Computed values

r²SCAN run on SrRh4In2Ge4 (I-42m, no. 121) finished: permittivity at 633 nm (ε1) = 15, permittivity at 633 nm (ε2) = 26